Calculated properties

r2SCAN+rVV10 run on orthorhombic Sr6Au2Ga intermetallic (space group Fmmm) finished: stiffness matrix element C44 = 11.6 GPa, stiffness matrix element C55 = 22.4 GPa, stiffness matrix element C66 = 11.2 GPa